Computed values

Within r²SCAN, a germanium substitutional on phosphorus (next to 4 In) in AlIn2Ga2P5 (No. 119) (site fraction 1/25) (remark: doubtful) is found to have a M_tot per cell of 0.500 μ_B and a maximum local spin moment of 0.070 μ_B.

Within r²SCAN, Ga substituting for Ge (site 1 of 3) in Ge4STe3 (Cm) (6.25% Ga) is found to have a lattice parameter along the a axis of 11.89 Å, a lattice constant b of 8.123 Å, a c of 4.417 Å, an average distance from the dopant site to its nearest neighbor of 2.482 Å and a relative variation of the volume per atom of -0.421 %.

An atomically thin sheet of ZrPtS2Se2 (No. 6) (4-layer-thick film) was studied in r²SCAN+rVV10 (remark: doubtful), where its EA equals 5.00 eV.

ordered In0.8Al0.2As (No. 160) was studied in PET-MAD-S 1.6 (machine-learned potential), where its compression modulus equals 58 GPa.

Within HSE06@PBE, the ordered AlP0.5As0.5 (11-20) surface (No. 160) (17.8 Å thin film) is found to have a theoretical band gap Eg of 1.66 eV.

GaAl4As3Sb2 (R3m) was studied in MACE-MPA-0 (machine-learned potential), where its atomic volume equals 25.9 Å3/atom.

Within LDA, mohite (dicopper tin trisulfide) is found to have a smallest interatomic separation of 2.238 Å.

Within GGA-PBE, LiMg2Ag (No. 225) is found to have an atomic volume of 18.6 Å3/atom.

Measurements on Ag (phase not stated) find a work function of 4.64 eV (one particular crystal face). the hcp silver (0001) surface (No. 194) (7.2 Å thin film) was studied in GGA-PBE, where its work function φ equals 4.58 eV.

Within PBEsol+D3(BJ), an atomically thin sheet of boron nitride (BN) is found to have an EA of 1.24 eV.

In experiments on ZrO2 (phase not stated), the electron affinity is 2.5 eV. The (100) surface of monoclinic ZrO2 (P21/c) (5.1 Å film) was studied in GGA-PBE, where its EA equals 3.93 eV.

Within HSE06@PBE, the (11-20) surface of Al2CS (P3m1) (6.9 Å film) is found to have an EA of 3.03 eV.

An atomically thin sheet of tantalum ditelluride (TaTe2) (No. 194) (3-layer-thick film) was studied in rSCAN, where its electronic DOS in a window of about ±0.2 eV centered on the Fermi energy equals 0.795 states/eV per atom.

Experiment gives ZnS (F-43m) a bulk modulus of 78 GPa (cubic, polycrystal, 293 K). Within Stillinger-Weber (force field), zinc-blende ZnS (F-43m) is found to have a compression modulus of 79 GPa.

The (110) surface of TiNbSi4 (F222) (8.3 Å film) was studied in GGA-PBE, where its electronic DOS in a window of about ±0.2 eV centered on the Fermi energy equals 0.459 states/eV per atom.

A (110)-oriented film of FeCo (thickness ≈ 8 Å, Mo substituted for the outermost Co) was studied in GGA-PBEsol, where its magnetic moment equals 1.36 μ_B/atom.